Within transition-state theory on ωB97M-V//r²SCAN+rVV10, the reaction O-H* + MoO2Cl2 → O-MoO2Cl* + HCl at a full inhibitor layer of 1,2,4-triazole (bound by triazole + OH* → C2H2N3* + H2O; 3.4 per nm²) on amorphous SiO<sub>2</sub> with 4.1 OH/nm² (1.45 nm² surface unit cell, gas-phase pressure of 10 Pa) (remark: not checked against measurements; one patch of a glass that a learned potential made; the slab has a lower form; with estimated vibrations) is found to have a log10 of the net turnover frequency in s⁻¹ at 250 °C, neglecting competing reactions of -14.8, a log10 of the net turnover frequency in s⁻¹ at 400 °C, neglecting competing reactions of -11.5 and a log10 of the net turnover frequency in s⁻¹ at 550 °C, neglecting competing reactions of -9.4.
Within transition-state theory on rev-vdW-DF2//r²SCAN+rVV10, the reaction Ru(cymene)(chd) → Ru(cymene)* + chd* (Ru(cymene)(chd) = (1,3-cyclohexadiene)(p-cymene)ruthenium) at a full inhibitor layer of bis(dimethylamino)dimethylsilane (bound by SiMe2(NMe2)2 → SiC6H17N2* + ½ H2; 1.9 per nm²) on pristine Ru(0001) (1.57 nm² surface unit cell, gas-phase pressure of 10 Pa) (remark: not checked against measurements; from a constrained structure, not a true saddle; the final products' energy is unknown; the inhibitors move aside, over an unknown barrier; the top may be a constrained point on the way into the layer; with estimated vibrations) is found to have a log10 of the net turnover frequency in s⁻¹ at 150 °C, neglecting competing reactions of -49.3, a log10 of the net turnover frequency in s⁻¹ at 250 °C, neglecting competing reactions of -40.4 and a log10 of the net turnover frequency in s⁻¹ at 350 °C, neglecting competing reactions of -34.3.
The reaction N-H* + HfCl4 → N-HfCl3* + HCl at a full inhibitor layer of CF3COOH (bound by CF3COOH + NH2* → C2O2F3* + NH3; 3.4 per nm²), less one molecule per cell, on NH<sub>2</sub>/NH-terminated amorphous Si<sub>3</sub>N<sub>4</sub> (4.3 NH<sub>2</sub>/nm², 4.3 NH/nm²) (1.16 nm² surface unit cell, gas-phase pressure of 10 Pa) was studied in transition-state theory on r²SCAN+rVV10 (remark: not checked against measurements; its edge-sharing tetrahedra may be unusually reactive; one patch of a glass that a learned potential made; the slab has a lower form; with estimated vibrations), where its log10 of the net turnover frequency in s⁻¹ at 150 °C, neglecting competing reactions equals 1.1, its log10 of the net turnover frequency in s⁻¹ at 250 °C, neglecting competing reactions equals 0.6 and its log10 of the net turnover frequency in s⁻¹ at 350 °C, neglecting competing reactions equals 0.4.
Within transition-state theory on r²SCAN+rVV10, the reaction [C5H14NSi]* + HfCp(NMe2)3 → NMe2* + [C5H14NSi]Hf(C5H5)(NMe2)2* (HfCp(NMe2)3 = (cyclopentadienyl)tris(dimethylamido)hafnium) at a full inhibitor layer of (dimethylamino)trimethylsilane (bound by SiMe3(NMe2) → SiC5H14N* + ½ H2; 2.0 per nm²) on pristine W(110) (1.48 nm² surface unit cell, gas-phase pressure of 10 Pa) (remark: not checked against measurements; from a constrained structure, not a true saddle; the final products' energy is unknown; with estimated vibrations) is found to have a log10 of the net turnover frequency in s⁻¹ at 150 °C, neglecting competing reactions of -36.1, a log10 of the net turnover frequency in s⁻¹ at 250 °C, neglecting competing reactions of -30.6 and a log10 of the net turnover frequency in s⁻¹ at 350 °C, neglecting competing reactions of -26.8.
Within transition-state theory on HSE06-D3(BJ)//r²SCAN+rVV10, the reaction [C3H4F3S]* + MoCl5 → Cl* + [C3H4F3S]MoCl4 at a full inhibitor layer of CF3C2H4SH (bound by CF3C2H4SH + OH* → C3H4SF3* + H2O; 2.7 per nm²) on amorphous Al<sub>2</sub>O<sub>3</sub> with 7.2 OH/nm² (1.11 nm² surface unit cell, gas-phase pressure of 10 Pa) (remark: not checked against measurements; no saddle was found; one patch of a glass that a learned potential made; the products lie above the transition state; the slab has a lower form; with estimated vibrations) is found to have a log10 of the net turnover frequency in s⁻¹ at 250 °C, neglecting competing reactions of 4.1, a log10 of the net turnover frequency in s⁻¹ at 400 °C, neglecting competing reactions of 4.1 and a log10 of the net turnover frequency in s⁻¹ at 550 °C, neglecting competing reactions of 4.0.
The reaction Hf(NEtMe)4 → HfC12H32N4(H)* (in which the surface's O-H bond parts, with what it took from the surface in brackets; Hf(NEtMe)4 = tetrakis(ethylmethylamido)hafnium) at a full inhibitor layer of butanethiol (bound by BuSH + OH* → C4H9S* + H2O; 3.3 per nm²), less one molecule per cell, on amorphous HfO<sub>2</sub> with 6.7 OH/nm² (1.19 nm² surface unit cell, gas-phase pressure of 10 Pa) was studied in transition-state theory on HSE06-D3(BJ)//r²SCAN+rVV10 (remark: not checked against measurements; from a constrained structure, not a true saddle; one patch of a glass that a learned potential made; the product can fall back, so it assumes a further step that takes 1 s; with estimated vibrations), where its log10 of the net turnover frequency in s⁻¹ at 150 °C, neglecting competing reactions equals -0.3, its log10 of the net turnover frequency in s⁻¹ at 250 °C, neglecting competing reactions equals -4.2 and its log10 of the net turnover frequency in s⁻¹ at 350 °C, neglecting competing reactions equals -6.7.